Computed values

Within ωB97M-V//ωB97X-D3(BJ), the gas-phase dissociation ZrCl3(OiPr)⁻ → ZrCl2(OiPr)⁻ + Cl (remark: not checked against measurements) is found to have a dissociation energy D_0 of 5.08 eV.

The band of the skeletal bend at CH bonded to two C (mixed with the skeletal bend at C bonded to two C and Si; the 3rd highest in wavenumber of 3 such; one mode per cell) at the reacting site after the step O-H* + SiPh(OMe)3 → O-SiPh(OMe)2* + MeOH on amorphous SiO2 surface model (OH coverage = 4.1 nm⁻²) (1.5 nm² cell) was studied in r2SCAN+rVV10 (remark: not checked against measurements; one small patch, and a learned potential made the glass; the product may have lower forms), where its out-of-plane IR intensity per cell equals 0.5 km/mol.

An Al atom (in CH3Al; bonded to C, and to 4 Mo of the surface) of reacted AlHMe2 (split into CH3Al (on Mo), H (on Mo) and CH3 (on Mo)) on pristine Mo(110) (coverage 0.89 per nm²) was studied in PBEsol ΔSCF on r2SCAN+rVV10 geometries (remark: its lab check passed, but had no case like this; its calibration, in a metal, may not carry over; other products may be lower), where its Al 2p3/2 XPS peak position on a Fermi-referenced binding-energy scale calibrated with one measured line equals 72.02 eV.

Within ωB97M-V//r2SCAN+rVV10, gaseous AlF2I (remark: only r2SCAN+rVV10 has a lab check's verdict) is found to have an E(dimer) − 2E(monomer), per dimer of -2.00 eV.

Within B2GP-PLYP-D3(BJ)//ωB97X-D3(BJ), dissociative ionization of gaseous SeI by electron impact to form Se⁺ + I + 2 e⁻ (remark: not checked against measurements) is found to have a thermodynamic threshold energy at 0 K of 11.56 eV.

Within GGA-PBEsol, Cl migration by the interstitial mechanism in α-Al2O3 (R-3c) (path: the lowest for long-range travel, charge +1) (remark: not checked against measurements) is found to have a migration barrier of 1.24 eV.

a freestanding Hf0.5Zr0.5O2 membrane with (111) faces and 5 cation layers, derived from the polar oIII polymorph (Pca2_1) (polar axis c, Hf and Zr in alternate planes, at -1.5% biaxial strain, bare) was studied in LDA on r2SCAN+rVV10 geometries (remark: not checked against measurements), where its total energy of the uncleaved crystal at matching strain relative to that of undeformed monoclinic bulk (space group P21/c) equals 40.3 meV per cation and its vacuum level on the side the polarization points toward minus that on the opposite side equals -1.98 eV.

a near-interface Si dangling bond backed by three O, SiO2 on Si0.75Ge0.25(110) strained to Si (4.3 Å into the amorphous SiO2 from interface 2, total charge 0, reaction: Si• + NH3 → Si-NH2 + H) was studied in r²SCAN (remark: one path at one site in one model; the bonds that change differ from those named; an end point may not be fully relaxed; the products have a lower arrangement; not checked against measurements), where its reverse activation energy equals 0.26 eV.

Within r2SCAN+rVV10 with HSE06 band edges, a Ta_{Al} center in zinc-blende AlSb (in the growth that favours it most, with chemical potentials relative to the elements of -0.37 eV for Ta and -0.36 eV for Al) (remark: not checked against measurements) is found to have a formation energy E_f of the defect with charge +2 for a Fermi level at the top of the valence band of 2.41 eV, a formation energy E_f of the defect with charge +1 for a Fermi level at the top of the valence band of 2.50 eV, a formation energy E_f of the defect with charge 0 for a Fermi level at the top of the valence band of 2.95 eV, a formation energy E_f of the defect with charge -1 for a Fermi level at the top of the valence band of 4.60 eV, a formation energy E_f of the defect with charge -2 for a Fermi level at the top of the valence band of 6.31 eV and a defect formation energy E^f for a mid-gap Fermi level of 2.95 eV.

Within r²SCAN, hexagonal Ru (P63/mmc) (in shear on (11-22) along [11-2-3], other stresses relaxed) is found to have a shear stress based on instantaneous area at a shear strain γ of 1.4% of 3.05 GPa, a shear stress based on instantaneous area at a shear strain γ of 3.5% of 7.55 GPa, a shear stress based on instantaneous area at a shear strain γ of 7% of 14.4 GPa, a shear stress based on instantaneous area at a shear strain γ of 10.5% of 19.8 GPa, a shear stress based on instantaneous area at a shear strain γ of 14% of 23.1 GPa and a shear stress based on instantaneous area at a shear strain γ of 17.5% of 23.8 GPa.

Within r²SCAN, a Zn atom (bonded to 4 O at 1.93 to 2.07 Å) in am-InGaZnO4 (defect-free, quenched sample 8) (remark: such values missed their lab check; a learned potential made the glass) is found to have a C_Q(⁶⁷Zn) of 18.6 MHz and an asymmetry parameter η of the electric field gradient tensor of 0.85.

An O atom (bonded to 1 In, 1 Ga and 1 Zn; 2.84 Å from the defect) at an O vacancy (charge 0; the missing O was bonded to 1 In, 1 Ga and 1 Zn; nearest metals Ga at 1.5 Å, In at 1.7 Å, Zn at 2.0 Å, Ga at 3.1 Å and Zn at 3.5 Å) in amorphous In-Ga-Zn oxide (In:Ga:Zn = 2:1:1) was studied in HSE06 on r2SCAN geometries (remark: such values missed their lab check; a learned potential made the glass), where its C_Q(¹⁷O) equals 6.50 MHz.

Within ωB97M(2)//PBE0-D3(BJ), the gas-phase reaction GeMe3(acac) → GeMe2(acac) + Me (acac: acetylacetonato) is found to have a bond-breaking enthalpy at 298 K of 248.4 kJ mol⁻¹.

Within HSE, a Si dangling bond (backed by one Ge, one O and one Si) near the interface of SiO2 on Si0.5Ge0.5(001) strained to Si (0.7 Å into the Si0.5Ge0.5 from interface 2, total charge +1, reaction: Si-H → bare Si + H in a nearby bond) (remark: one path at one site in one model; the products have a lower arrangement; this method missed its lab check) is found to have an energy of the final state relative to the neutral passivated site alone and a hole at the valence edge of Si0.5Ge0.5 of 2.44 eV.

the gas-phase dissociative ionization e⁻ + Me2S → CH3SCH2⁺ + H + 2 e⁻ (parent molecule: dimethyl sulfide) was studied in r2SCAN-D4//ωB97X-D3(BJ) (remark: not checked against measurements), where its thermodynamic threshold energy at 0 K equals 10.86 eV.

tetragonal (P42/nmc) Hf0.5Zr0.5O2 with Ta on 3.12% of the cation sites and N on 1.56% of the anion sites (stress-free, one quasi-random Zr16Hf15TaO63N cell) was studied in HSE06 on r2SCAN+rVV10 geometries (remark: not checked against measurements), where its theoretical energy gap (counting any defect levels) equals 5.31 eV.

Within rev-vdW-DF2//r2SCAN+rVV10, the reaction [C2H5O]* + Ru(EtCp)2 → EtCp* + [C2H5O]Ru(EtCp) (Ru(EtCp)2 = bis(ethylcyclopentadienyl)ruthenium) at a full inhibitor layer of ethanol (bound by EtOH → C2H5O* + ½ H2; 6.7 per nm²), less one molecule per cell, on clean TiN(100) surface (1.78 nm² cell) (remark: not checked against measurements; a lower path may exist; from a constrained structure, not a true saddle; its electronic state is in doubt) is found to have an E_TS − E_IS, with the adsorbed state as initial state (IS) of 6.27 eV.

A C atom (bonded to 2 C and N) of intact adsorbed aniline on aminated monoclinic HfO2(001) (bridging NH2: 3.8 nm⁻², bridging OH: 3.8 nm⁻²) (coverage 0.95 per nm²) was studied in HSE06 ΔSCF on r2SCAN+rVV10 geometries (remark: its lab check passed, but had no case like this; the surface is metastable, as it has a lower form), where its binding energy E_b of the carbon 1s level with respect to the vacuum level of the surface without adsorbates (calibrated to one measured line) equals 290.74 eV.

Within optB88-vdW//rev-vdW-DF2, Mo(CO)3* → Mo(CO)2* + CO* on hex. MoSi2(10-11) (Si-term.) (remark: this method puts whole depositions too far uphill; the surface itself rearranges) is found to have a ΔE_rxn (species adsorbed separately) of 0.50 eV.

Within HSE06 on r2SCAN+rVV10 geometries, non-polar orthorhombic (Pbcn) HfO2 with Al on 12.5% of the cation sites and compensating vacancies on 3.12% of the O sites, with the dopants filling adjacent cation planes in turn, normal to the polar phase's c axis (stress-free, Hf28Al4O62 cell) (remark: not checked against measurements) is found to have a shift of the highest occupied level from its position in the polar Pca2_1 phase, using anion alignment of -0.30 eV and an anion-aligned conduction band edge, with the polar Pca21 phase's conduction band edge as zero of -0.34 eV.

Within rev-vdW-DF2, PH3* dissociation to PH2* + H* on Ni-terminated δ-Ni2Si(100) (cell axes ordered b < a < c) is found to have a P-H separation at the saddle point for the dissociating bond of 2.25 Å, a TS imaginary mode frequency with a frozen slab (absolute value) of 262 cm⁻¹, a net Bader charge on the adsorbate in the activated complex of -0.05 e and a ZPE correction to E_a,fwd of -0.09 eV.

Within r2SCAN+rVV10, pseudomorphic Rh/TiC(100) with a clean substrate surface (remark: this method missed its lab check on wetting) is found to have a per-atom energy of deposited monolayer 1 relative to the unstrained bulk metal (negative if the film wets the substrate) of 0.53 eV, a ΔE per atom for adding monolayer 2 from unstrained bulk metal of 0.28 eV, a ΔE per atom for adding monolayer 3 from unstrained bulk metal of 0.23 eV, an energy per unit area to cover the bare substrate with one monolayer taken from the bulk metal of 0.92 J/m2 and an adsorption energy per atom of the first monolayer, free-atom reference (positive = exothermic) of 5.25 eV.

Within B3LYP-D4/C-PCM, the aqueous cleavage of the Si-O bond of Si(OH)3-OH by water (helped by H3PO4) (3 further explicit waters, etchant at 1 mol/L, associative path) (remark: this method missed its lab check) is found to have a free energy rise between the two structures that determine the ωB97M-V barrier (25 °C) of 75.3 kJ mol⁻¹.

Within r²SCAN, interstitial O (O_{i}) diffusion in cubic Ag (Fm-3m) (at the highest saddle for diffusion in three dimensions, O next to 4 Ag) is found to have a net Bader charge of oxygen of -0.99 e and an oxygen atomic volume V from Bader partitioning of 10.5 Å³.